Computed values

harmonic transition-state theory on r2SCAN+rVV10//rev-vdW-DF2 predicts that the dissociation of adsorbed SiI3 into adsorbed SiI2 and I on the Si/Ti-terminated Ti5Si3(0001) surface (remark: the same calculation in rev-vdW-DF2 missed its lab check on barriers; run without spin, with rev-vdW-DF2's change with spin added; the program warned about an electronic state; the barrier may be far too high, as the path may not begin at the reactant's lowest pose; no saddle, as the path falls straight to the products; further bonds break past the saddle) has a log10 of the forward rate coefficient in s⁻¹ at 200 °C of 7.9, a log10 of the forward rate coefficient in s⁻¹ at 300 °C of 8.8, a log10 of the forward rate coefficient in s⁻¹ at 400 °C of 9.5 and a log10(k_rev/s⁻¹) at 300 °C, per site at unit coverages of -4.4.
r2SCAN + T-matrix predicts that Ni_{Si} in 3C-silicon carbide (-1 charge state with 3 unpaired e⁻) (remark: not checked against measurements; the defect's scattering is probably a little low; a charged defect's resonance can depend on the cell's size; leaves out scattering by the defect's spin or reorientation) has a frequency of the lowest phonon-scattering resonance, sharp or broad, determined from scattering phase shifts of 6.1 THz.
r2SCAN ΔSCF on HSE06 geometries gives a Si atom (bonded to 3 O at 1.60 to 1.80 Å and 1 Hf at 3.02 Å; 1.2 Å from the defect's centre; 0.3 Å into the amorphous HfO2 from the SiO2/HfO2 interface nearest the channel's upper face) at an O vacancy (charge 0; 0.1 Å into the amorphous SiO2 from the SiO2/HfO2 interface nearest the channel's upper face) in a stack of HfO2/SiO2 on Si(001) (remark: atoms' shifts narrowly missed their lab check; one small model of the interface; a final state kept from drawing electrons into an empty level; the frozen core made Si's shifts 12% too large in test molecules; includes this model's interface dipole) a silicon 2p core-electron binding energy relative to its average inside the Si with the defect absent of 2.16 eV.
r2SCAN on r2SCAN+rVV10 geometries predicts that a surface Ru atom (bonded to 9 Ru, and to Cl of the adsorbate; level with the adsorbate-free surface's top heavy atom; one of 2 alike) beside intact adsorbed PCl3 on adsorbate-free Ru(0001) (surface coverage 0.99 nm⁻²) (remark: at best metastable, as a reacted form is lower) has a net Bader charge of the ruthenium atom in the ground state of 0.08 e and a Bader charge of Ru with the core hole (hole charge included) of -0.20 e.